compound & symmetry & functional & bulk modulus B$_0$ [GPa] \\
\hline
ScHf$_3$Zr$_2$ & P$\bar{6}$2m & PET-OMat-S (machine-learned potential) & 94 \\
ZnCu4S4Te & I-4 & DFT-PBEsol & 86 \\
Pt2CuAl3 & P-3m1 & DFT-PBEsol & 174 \\
Sr$_3$CaAg$_6$In$_2$ & Pm & DFT-PBEsol & 50 \\